Simulation summary

[HSE06 + spin-orbit coupling] monoclinic AgAuO2 [P2_1/c, #14], holes in the valence band: absolute Seebeck coefficient S(T = 900 K) at doping level N = 1e+18 cm⁻³ = 766 μV/K, absolute Seebeck coefficient S(T = 900 K) at doping level N = 1e+19 cm⁻³ = 568 μV/K, absolute Seebeck coefficient S(T = 900 K) at doping level N = 1e+20 cm⁻³ = 373 μV/K, absolute Seebeck coefficient S(T = 900 K) at doping level N = 1e+21 cm⁻³ = 200 μV/K
[DFT-r2SCAN] FeSi-type RuSi, at T = 300 K: 50% thermal conductivity accumulation frequency = 78 cm⁻¹, 90% thermal conductivity accumulation frequency = 204 cm⁻¹
[DFT-r2SCAN] ZnAs [P-1]: one-dimensional rms displacement of Zn atoms at 0 K = 0.053 Å, one-dimensional rms displacement of As atoms at 0 K = 0.044 Å
[r²SCAN+rVV10] monoclinic Rb2TeSe4 [C2/m, #12], at T = 300 K: 50% thermal conductivity accumulation frequency = 34 cm⁻¹, 90% thermal conductivity accumulation frequency = 96 cm⁻¹
[HSE06 + spin-orbit coupling] Sb2S3 [P21/c], electrons: absolute Seebeck coefficient S(T = 900 K) at doping level N = 1e+18 cm⁻³ = -670 μV/K, absolute Seebeck coefficient S(T = 900 K) at doping level N = 1e+19 cm⁻³ = -472 μV/K, absolute Seebeck coefficient S(T = 900 K) at doping level N = 1e+20 cm⁻³ = -282 μV/K, absolute Seebeck coefficient S(T = 900 K) at doping level N = 1e+21 cm⁻³ = -133 μV/K
[DFT-r2SCAN] triclinic Ba3Si2B6O16 [P-1, #2], at T = 300 K: κ_L along a in a single 100 nm grain = 3.7 W/mK, intragrain lattice thermal conductivity along b for a grain size of 100 nm = 1.5 W/mK, lattice thermal conductivity along the c axis within a single 100 nm grain = 3.1 W/mK
[DFT-r2SCAN] hexagonal CaAl2P2 [P6_3/mmc, #194]: ε_s = 13.9
[r²SCAN + spin-orbit coupling] tarbuttite (Zn2(PO4)(OH)), holes in the valence band: (PF/τ)_max (300 K) = 15 ×10¹⁰ W/(m K² s), (PF/τ)_max (600 K) = 21 ×10¹⁰ W/(m K² s), (PF/τ)_max (900 K) = 23 ×10¹⁰ W/(m K² s)
[HSE06 + spin-orbit coupling] trigonal PbBi4Te7 [P-3m1, #164]: n_i(300 K) = 1.2e+18 per cm³, n_i(600 K) = 1e+19 per cm³, n_i(900 K) = 2.8e+19 per cm³
[r²SCAN+rVV10] orthorhombic NaLiTe [Pnma, #62], at T = 300 K: frequency below which phonons contribute 50% of κ_L in 100 nm grains = 51 cm⁻¹, frequency below which phonons contribute 90% of κ_L in 100 nm grains = 89 cm⁻¹
[r²SCAN and r²SCAN+rVV10] orthorhombic PrIn2Cl5 [Pnma, #62]: ε_s = 27.7
[DFT-r2SCAN] rhombohedral Zr2FeNiSb2 [R3m, #160]: one-dimensional rms displacement of Zr atoms at 0 K = 0.034 Å, one-dimensional rms displacement of Fe atoms at 0 K = 0.038 Å, one-dimensional rms displacement of Ni atoms at 0 K = 0.040 Å, one-dimensional rms displacement of Sb atoms at 0 K = 0.032 Å
[r²SCAN + spin-orbit coupling] monoclinic Ag5ScF8 [C2, #5], holes in the valence band (remark: The undoped crystal's own electrons and holes change the coefficient by 10 μV/K or more up to 10¹⁹ per cm³ at 900 K, and the second set's often at heavier doping and lower temperature too. Those values, of which some even have their sign reversed, hang on the gap, and on giving electrons and holes the same relaxation time. r2SCAN usually makes a gap too narrow. HSE06 gives these bands a gap of 2.71 eV; The holes are so heavy that they may hop rather than move in bands, which the calculation assumes): absolute Seebeck coefficient S(T = 600 K) at doping level N = 1e+18 cm⁻³ = 824 μV/K, absolute Seebeck coefficient S(T = 600 K) at doping level N = 1e+19 cm⁻³ = 626 μV/K, absolute Seebeck coefficient S(T = 600 K) at doping level N = 1e+20 cm⁻³ = 427 μV/K, absolute Seebeck coefficient S(T = 600 K) at doping level N = 1e+21 cm⁻³ = 230 μV/K
[HSE06 + spin-orbit coupling] triclinic Ba3(PSe4)(PO4) [P-1, #2], mobile electrons: absolute Seebeck coefficient S(T = 600 K) at doping level N = 1e+18 cm⁻³ = -588 μV/K, absolute Seebeck coefficient S(T = 600 K) at doping level N = 1e+19 cm⁻³ = -390 μV/K, absolute Seebeck coefficient S(T = 600 K) at doping level N = 1e+20 cm⁻³ = -197 μV/K, absolute Seebeck coefficient S(T = 600 K) at doping level N = 1e+21 cm⁻³ = -29 μV/K
[DFT-r2SCAN] alpha-SbO2: specific isochoric heat capacity c_v at T = 298 K = 0.370 kJ/(kg K)
[r²SCAN+rVV10] triclinic InPSe2S2 [P1, #1]: specific isochoric heat capacity c_v at T = 298 K = 0.362 kJ/(kg K)